First-principles data

1. AuSn(110) surface (P4/mmm), 4.9 Å film: GGA-PBEsol (remark: doubtful) work function 4.4 eV
2. As2Te3, neutral arsenic vacancy (V_As) in a sheet, 35-atom cell: GGA-PBEsol (remark: doubtful) work function 5.0 eV
3. ordered ZrIn0.5Al0.5(110) surface (P4/mmm), 8.6 Å film: r2SCAN+rVV10 work function 3.9 eV
4. Ti2MoSb(110) surface (P4/mmm), 12.0 Å film: GGA-PBEsol work function 4.4 eV
5. BaAg(010) surface (Pnma), 4.9 Å film: SOGGA (remark: doubtful) work function 2.5 eV
6. MgIn3Sn2(010) surface (Cmmm), 7.1 Å film: HSE06 work function 4.0 eV
7. Y5CuTe4 (I4/m), (110) surface, 20.1 Å film: LDA work function 3.8 eV
8. Ag3Sn4(001) surface (C2/m), 11.1 Å film: r²SCAN work function 4.2 eV
9. Cu3Si(0001) surface (P63/mmc), 4.1 Å film: r²SCAN work function 4.7 eV
10. CaSc4Pd5, (110) film, about 9 Å thick (on the ordered crystal's own axes), with La for the outermost Ca: HSE06 work function 3.3 eV
11. Sr2PtZn(010) surface (P21/m), 6.6 Å film: r²SCAN work function 2.8 eV
12. Zr6GaBi2(10-10) surface (P-62m), 13.3 Å film: HSE06 work function 3.5 eV